DFT results

* Al1 Ga1 O3 [R3m, #160], (0001)-plane biaxial strain: +1.5%: rev-vdW-DF2 E(ε) − E(0) 0.986 meV/atom
* Cu1 S1 Te1 Zn1 [R3m, #160]: r²SCAN ΔHf -0.35 eV/atom